Task: estimate the r²SCAN result for LiSr₇Ir₁₆O₄₈ (space group Cm, No. 8) (remark: the magnetic order is undecided).
Answer: magnetic moment per atom 0.00 Bohr magnetons per atom